Simulation summary

Calculations on Pb3C2Ge (Cm) with DFT (PBEsol) yield a formation energy of 1.2 eV/atom.

Calculations on Cu2In2S3Se (C2) with PET-OMat-S (machine-learned potential) yield a formation energy of -0.5 eV/atom.